compound & system & theory & result \\
\hline
gaseous Mo(cod)(CO)4 & cod: 1,5-cyclooctadiene & PBE0-D3(BJ) & shortest Mo-C bond length (center to ligand) 1.975 Å; longest center-to-ligand Mo-C distance 2.438 Å; central Mo atomic charge from intrinsic atomic orbitals 0.34 e; Q$_{Bader}$ of the central Mo 1.27 e \\
gaseous Mo(PhEt)(CO)2⁺ & doublet, cation of: dicarbonyl(ethylbenzene)molybdenum & ωB97X-D3(BJ) & shortest center-to-ligand Mo-C distance 2.034 Å; longest Mo(center)–C(ligand) distance 2.373 Å; θ(C–Mo–C) 83 °; C-Mo-PhEt angle 124 degrees \\
gaseous MoCpMe(CO)⁻ & doublet, anion of: carbonyl(cyclopentadienyl)(methyl)molybdenum & ωB97X-D3(BJ) & shortest center-to-ligand Mo-C distance 1.883 Å; longest Mo(center)–C(ligand) distance 2.424 Å; θ(C–Mo–C) 102 °; θ$_{min}$(C–Mo–Cp) 123 °; largest C–Mo–Cp(centroid) angle 134 ° \\
gaseous MoCp(CO)(NO) & name: carbonyl(cyclopentadienyl)(nitrosyl)molybdenum & ωB97X-D3(BJ) & shortest center-to-ligand Mo-C distance 1.971 Å; longest Mo(center)–C(ligand) distance 2.395 Å; R_Mo–N 1.773 Å; ∠C–Mo–Cp 120 °; C–Mo–N interatomic angle 92 °; angle subtended at Mo by the cyclopentadienyl ring centre and the N atom 125 ° \\
gaseous Mo(CO)4(CNMe)⁻ & doublet, anion of: tetracarbonyl(methyl isocyanide)molybdenum & ωB97X-D3(BJ) & shortest center-to-ligand Mo-C distance 1.932 Å; longest Mo(center)–C(ligand) distance 2.050 Å; smallest carbon–molybdenum–carbon angle 89 °; largest carbon–molybdenum–carbon bond angle 175 ° \\
gaseous Mo(PhEt)(CO)3 & PhEt: ethylbenzene & PBE0-D3(BJ) & shortest Mo-C bond length (center to ligand) 1.969 Å; longest center-to-ligand Mo-C distance 2.358 Å; central Mo atomic charge from intrinsic atomic orbitals 0.34 e; Q$_{Bader}$ of the central Mo 1.20 e \\
gaseous MoCp2F2 & name: bis(cyclopentadienyl)difluoromolybdenum & ωB97X-D3(BJ) & shortest center-to-ligand Mo-C distance 2.237 Å; longest Mo(center)–C(ligand) distance 2.347 Å; distance from the molybdenum centre to a ligand fluorine atom 1.979 Å; cyclopentadienyl–molybdenum–cyclopentadienyl angle 139 °; angle subtended at Mo by the cyclopentadienyl ring centre and the F atom 106 °; θ(F–Mo–F) 77 ° \\
gaseous MoCp(allyl)(CO)2 & name: (allyl)dicarbonyl(cyclopentadienyl)molybdenum & ωB97X-D3(BJ) & shortest center-to-ligand Mo-C distance 1.948 Å; longest Mo(center)–C(ligand) distance 2.382 Å; θ(C–Mo–C) 81 °; ∠C–Mo–Cp 121 °; C-Mo-allyl angle 98 degrees; Cp-Mo-allyl angle 128 degrees \\
gaseous MoCp & name: (cyclopentadienyl)molybdenum & ωB97X-D3(BJ) & shortest center-to-ligand Mo-C distance 2.333 Å; longest Mo(center)–C(ligand) distance 2.586 Å \\
gaseous Mo(EtCp)⁺ & triplet, rearranged, cation of: (ethylcyclopentadienyl)molybdenum & ωB97X-D3(BJ) & shortest Mo–C distance 2.091 Å \\
gaseous MoMe(CO)2 & name: dicarbonyl(methyl)molybdenum & ωB97X-D3(BJ) & shortest center-to-ligand Mo-C distance 1.908 Å; longest Mo(center)–C(ligand) distance 2.086 Å; smallest carbon–molybdenum–carbon angle 77 °; largest carbon–molybdenum–carbon bond angle 100 ° \\
gaseous Mo(CO)4(OH2) & name: aquatetracarbonylmolybdenum & ωB97X-D3(BJ) & shortest center-to-ligand Mo-C distance 1.917 Å; longest Mo(center)–C(ligand) distance 2.040 Å; distance from the molybdenum centre to a ligand oxygen atom 2.297 Å; smallest carbon–molybdenum–carbon angle 86 °; largest carbon–molybdenum–carbon bond angle 170 °; smallest C–Mo–O valence angle 94 ° \\
gaseous MoCp2H⁻ & singlet, anion of: bis(cyclopentadienyl)hydridomolybdenum & ωB97X-D3(BJ) & shortest center-to-ligand Mo-C distance 2.222 Å; longest Mo(center)–C(ligand) distance 2.293 Å; distance from the molybdenum centre to a ligand hydrogen atom 1.722 Å; cyclopentadienyl–molybdenum–cyclopentadienyl angle 155 °; minimum Cp–Mo–H angle 102 °; largest Cg–Mo–H angle (Cg = Cp ring centroid) 103 ° \\
gaseous MoCp2H & name: bis(cyclopentadienyl)hydridomolybdenum & ωB97X-D3(BJ) & shortest center-to-ligand Mo-C distance 2.225 Å; longest Mo(center)–C(ligand) distance 2.344 Å; distance from the molybdenum centre to a ligand hydrogen atom 1.679 Å; cyclopentadienyl–molybdenum–cyclopentadienyl angle 160 °; angle subtended at Mo by the cyclopentadienyl ring centre and the H atom 100 ° \\
gaseous Mo(CO)5(PMe3) & name: pentacarbonyl(trimethylphosphine)molybdenum & ωB97X-D3(BJ) & shortest center-to-ligand Mo-C distance 2.023 Å; longest Mo(center)–C(ligand) distance 2.043 Å; R_Mo–P 2.461 Å; smallest carbon–molybdenum–carbon angle 90 °; largest carbon–molybdenum–carbon bond angle 178 °; smallest C–Mo–P valence angle 87 ° \\
gaseous Mo(CO)4(SMe2)⁻ & doublet, anion of: tetracarbonyl(dimethyl sulfide)molybdenum & ωB97X-D3(BJ) & shortest center-to-ligand Mo-C distance 1.919 Å; longest Mo(center)–C(ligand) distance 2.022 Å; R_Mo–S 2.509 Å; smallest carbon–molybdenum–carbon angle 90 °; largest carbon–molybdenum–carbon bond angle 166 °; smallest C–Mo–S valence angle 89 ° \\